r2SCAN+rVV10 and r2SCAN gives LaRhTe (#216) a Raman shift of the strongest line of 89 cm-1, an integrated intensity of the strongest Raman line as a percentage of the total of 97, an absolute Raman scattering efficiency of the strongest line of 42000 ×10⁻⁹ per cm per sr, a Raman scattering efficiency dS/dΩ summed over all modes of 43000 ×10⁻⁹ per cm per sr and an average high-frequency dielectric constant ε∞ of 14.86.